DFT results

Q: What does SCAN+rVV10 give for Ni<sub>3</sub>PdO<sub>4</sub> (space group Fmmm) (remark: doubtful: it includes the strain energy of another functional's geometry)?
A: The ΔH<sub>mix</sub> relative to PdO (P42/mmc) and NiO (P42/mmc) is 11.77 meV atom⁻¹.